crystal; system; theory; remark; C_Q(¹⁷O) [MHz]; asymmetry parameter of the nuclear quadrupole interaction
amorphous InGaZnO4 quenched at 3 K/ps; "O atom (bonded to 1 In and 2 Ga; 2.85 Å from the defect) at an O vacancy (charge 0; the missing O was bonded to 2 In, 1 Ga and 1 Zn; nearest metals Zn at 1.5 Å, In at 1.9 Å, Ga at 2.1 Å, In at 3.0 Å and Ga at 3.6 Å)"; r2SCAN; "such values missed their lab check; a learned potential made the glass; includes a lasting rearrangement of the glass"; 4.31; 0.32